{"compound": "RuV₁₁", "space_group": "Immm", "method": "r²SCAN", "average Bader charge of V [e]": 0.17, "average Bader charge of Ru [e]": -1.82}